Computed values

single Ni adatom at an A step (with a square microfacet) of Ag(111); transition-state theory on PBEsol with r²SCAN+rVV10's prefactor (remark: the same calculation in r2SCAN+rVV10 missed its lab check on barriers; functionals disagree on its spin; only a scale, as the barrier is under 3 kT); terrace diffusion hop rate per path at 100 °C 1.6e+11 s⁻¹; terrace diffusion hop rate per path at 250 °C 3.3e+11 s⁻¹; terrace diffusion hop rate per path at 400 °C 4.9e+11 s⁻¹
isolated Nb adatom at the B-type step (triangular microfacet) on Ti(0001); transition-state theory on RPBE with PBEsol's prefactor (remark: the same calculation in r2SCAN+rVV10 missed its lab check on barriers; the adatom is metastable, as it's lower once it enters or rearranges the surface; only a scale, as the barrier is under 3 kT); terrace diffusion hop rate per path at 25 °C 2.9e+11 s⁻¹; terrace diffusion hop rate per path at 100 °C 4.4e+11 s⁻¹; terrace diffusion hop rate per path at 250 °C 7.3e+11 s⁻¹; terrace diffusion hop rate per path at 400 °C 9.6e+11 s⁻¹
isolated Sb adatom at the B-type step (triangular microfacet) on Pd(111); transition-state theory on RPBE with PBEsol's prefactor (remark: the same calculation in r2SCAN+rVV10 missed its lab check on barriers; the slab's magnetism may be an artefact); terrace diffusion hop rate per path at 25 °C 2.7e+10 s⁻¹; terrace diffusion hop rate per path at 100 °C 6.6e+10 s⁻¹
lone Pd adatom at a step of Ir(100) whose edge runs along a close-packed row; transition-state theory on PBEsol with r²SCAN+rVV10's prefactor (remark: the same calculation in r2SCAN+rVV10 missed its lab check on barriers); terrace diffusion hop rate per path at 25 °C 0.00080 s⁻¹; terrace diffusion hop rate per path at 100 °C 1.1 s⁻¹; terrace diffusion hop rate per path at 250 °C 4000 s⁻¹; terrace diffusion hop rate per path at 400 °C 380000 s⁻¹
lone Ni adatom at a step of V(110) whose edge runs along a close-packed row; transition-state theory on PBEsol (remark: the same calculation in r2SCAN+rVV10 missed its lab check on barriers; the adatom is metastable, as it's lower once it enters or rearranges the surface); terrace diffusion hop rate per path at 25 °C 7.3e+06 s⁻¹; terrace diffusion hop rate per path at 100 °C 9.2e+07 s⁻¹; terrace diffusion hop rate per path at 250 °C 1.6e+09 s⁻¹; terrace diffusion hop rate per path at 400 °C 8e+09 s⁻¹
single ruthenium adatom at the W-substituted A step (square microfacet) of Ru(0001), W in every third edge site; transition-state theory on PBEsol (remark: the same calculation in r2SCAN+rVV10 missed its lab check on barriers; the added element's arrangement is assumed); terrace diffusion hop rate per path at 25 °C 2.3 s⁻¹; terrace diffusion hop rate per path at 100 °C 640 s⁻¹; terrace diffusion hop rate per path at 250 °C 390000 s⁻¹; terrace diffusion hop rate per path at 400 °C 1.4e+07 s⁻¹
lone Mg adatom at a step of Nb(110) whose edge runs along a close-packed row; transition-state theory on PBEsol (remark: the same calculation in r2SCAN+rVV10 missed its lab check on barriers); terrace diffusion hop rate per path at 25 °C 4.9e+10 s⁻¹
single Ag adatom at an A step (with a square microfacet) of Zn(0001); transition-state theory on RPBE with r²SCAN+rVV10's prefactor (remark: the same calculation in r2SCAN+rVV10 missed its lab check on barriers; only a scale, as the barrier is under 3 kT); terrace diffusion hop rate per path at 25 °C 4.1e+11 s⁻¹; terrace diffusion hop rate per path at 100 °C 5.2e+11 s⁻¹; terrace diffusion hop rate per path at 250 °C 6.8e+11 s⁻¹; terrace diffusion hop rate per path at 400 °C 7.9e+11 s⁻¹
lone Zn adatom at a step of Au(100) whose edge runs along a close-packed row; transition-state theory on RPBE with r²SCAN+rVV10's prefactor (remark: the same calculation in r2SCAN+rVV10 missed its lab check on barriers); terrace diffusion hop rate per path at 25 °C 30000 s⁻¹; terrace diffusion hop rate per path at 100 °C 1.4e+06 s⁻¹; terrace diffusion hop rate per path at 250 °C 1.1e+08 s⁻¹; terrace diffusion hop rate per path at 400 °C 1.2e+09 s⁻¹
isolated Mn adatom at the B-type step (triangular microfacet) on Os(0001); transition-state theory on RPBE with r²SCAN+rVV10's prefactor (remark: the same calculation in r2SCAN+rVV10 missed its lab check on barriers); terrace diffusion hop rate per path at 25 °C 7.4e+08 s⁻¹; terrace diffusion hop rate per path at 100 °C 3.8e+09 s⁻¹; terrace diffusion hop rate per path at 250 °C 2.4e+10 s⁻¹; terrace diffusion hop rate per path at 400 °C 6.7e+10 s⁻¹
single Nb adatom at an A step (with a square microfacet) of Cu(111); transition-state theory on r²SCAN+rVV10 (remark: this method missed its lab check on barriers; the adatom is metastable, as it's lower once it enters or rearranges the surface; only a scale, as the barrier is under 3 kT); terrace diffusion hop rate per path at 25 °C 2e+11 s⁻¹; terrace diffusion hop rate per path at 100 °C 3e+11 s⁻¹; terrace diffusion hop rate per path at 250 °C 4.9e+11 s⁻¹; terrace diffusion hop rate per path at 400 °C 6.4e+11 s⁻¹
single Cr adatom at an A step (with a square microfacet) of Al(111); transition-state theory on r²SCAN+rVV10 (remark: this method missed its lab check on barriers; only a scale, as the barrier is under 3 kT); terrace diffusion hop rate per path at 25 °C 1.2e+12 s⁻¹; terrace diffusion hop rate per path at 100 °C 1.3e+12 s⁻¹; terrace diffusion hop rate per path at 250 °C 1.5e+12 s⁻¹; terrace diffusion hop rate per path at 400 °C 1.6e+12 s⁻¹
isolated Cr adatom at the B-type step (triangular microfacet) on Pt(111); transition-state theory on r²SCAN+rVV10 with PBEsol's prefactor (remark: this method missed its lab check on barriers; the slab's magnetism may be an artefact; only a scale, as the barrier is under 3 kT); terrace diffusion hop rate per path at 400 °C 1.7e+11 s⁻¹
a single Sb adatom at a close-packed step of Ni(100); transition-state theory on RPBE (remark: the same calculation in r2SCAN+rVV10 missed its lab check on barriers); terrace diffusion hop rate per path at 25 °C 0.62 s⁻¹; terrace diffusion hop rate per path at 100 °C 210 s⁻¹; terrace diffusion hop rate per path at 250 °C 160000 s⁻¹; terrace diffusion hop rate per path at 400 °C 6.5e+06 s⁻¹